First-principles data

- Sr2IrPtCN (space group F222): optB86b-vdW (remark: doubtful: it includes the strain energy of another functional's geometry) formation energy -0.52 eV/atom
- tetragonal NiCu4Al5 (space group P4/mmm): PET-OMat-S (machine-learned potential) formation energy -0.28 eV/atom
- tetragonal ordered LiI0.5Br0.5 (space group I-42d): PBEsol formation energy -1.51 eV/atom
- monoclinic ordered Lu2Pt2Al0.5Ga0.5 (space group C2/m): r2SCAN formation energy -1.22 eV/atom
- tetragonal In3P2As (space group I-4m2): MACE-MPA-0 (machine-learned potential) formation energy -0.24 eV/atom
- Cs5AuO2Se (space group P4/mmm): PBEsol formation energy -1.07 eV/atom
- HfTiMoCo (space group P4mm): RPA@PBEsol (remark: doubtful: it includes the strain energy of another functional's geometry) formation energy -0.17 eV/atom
- monoclinic Sr2KTl3O4 (space group Cm): MACE-MPA-0+D3(BJ) (machine-learned potential) formation energy -1.76 eV/atom
- hexagonal CaSc3 (space group P-6m2): HSE06 (remark: doubtful: it includes the strain energy of another functional's geometry) formation energy 0.12 eV/atom
- tetragonal NaLiPbGeS4 (space group I-4): LDA formation energy -0.86 eV/atom
- tetragonal YCr2GeSi (space group I4mm): LDA (remark: not the ground state; doubtful: it includes the strain energy of another functional's geometry) formation energy -0.39 eV/atom
- HgSiN2 (space group I-42d): r2SCAN formation energy -0.37 eV/atom
- orthorhombic Ca3In2Sn (space group Cmmm): BEEF-vdW formation energy -0.51 eV/atom
- La2PdPtIn2Ga4 (space group C222): PBEsol formation energy -0.69 eV/atom
- CaCu2O4 (space group I41/a): HSE06 (remark: doubtful: it includes the strain energy of another functional's geometry) formation energy -1.24 eV/atom
- orthorhombic Mo2RuNi (space group Pmmm): r2SCAN+rVV10 formation energy 0.05 eV/atom
- Nb3SeTe8 (space group C2/m): MS-PBEl (remark: doubtful: it includes the strain energy of another functional's geometry) formation energy -0.22 eV/atom
- CsKSb2STe2Se (space group P1): TPSS (remark: doubtful: it includes the strain energy of another functional's geometry) formation energy -0.64 eV/atom
- monoclinic HfTe2S (space group P21/m): rVV10 formation energy -0.78 eV/atom
- rhombohedral Cd6PbTe7 (space group R3m): PET-OMat-S (machine-learned potential) formation energy -0.42 eV/atom
- Ag2Ga2S3Se (space group C2): PET-OMAD-S (machine-learned potential) formation energy -0.49 eV/atom
- monoclinic PbGe2Si5 (space group Cm): LDA (remark: doubtful: it includes the strain energy of another functional's geometry) formation energy 0.15 eV/atom
- tetragonal SrLaRh2N2 (space group P-4m2): LDA (remark: doubtful: it includes the strain energy of another functional's geometry) formation energy -0.91 eV/atom
- rhombohedral ordered Zn0.8Hg0.2Te (space group R3m): r2SCAN formation energy -0.48 eV/atom
- monoclinic Cs3LaLu2S6 (space group Cm): HSE06 (remark: doubtful: it includes the strain energy of another functional's geometry) formation energy -1.97 eV/atom
- monoclinic ordered CsAuZnTe0.5Se1.5 (space group Cm): HSE06 formation energy -0.83 eV/atom
- monoclinic ordered Ag2Te0.5Se0.5 (space group P21): r2SCAN+D4 (remark: doubtful: it includes the strain energy of another functional's geometry) formation energy -0.10 eV/atom
- Ta2Nb3WC6 (space group P3m1): PBEsol formation energy -0.52 eV/atom
- tetragonal Nb2VZn (space group P4/mmm): HSE06 (remark: doubtful: it includes the strain energy of another functional's geometry) formation energy -0.03 eV/atom
- tetragonal AlNiP (space group I4/mmm): PBEsol formation energy -0.45 eV/atom
- monoclinic MgHg2Se2Te (space group Cm): PBEsol formation energy -0.48 eV/atom
- 2H-vanadium ditelluride (space group P63/mmc): r2SCAN+rVV10 formation energy -0.41 eV/atom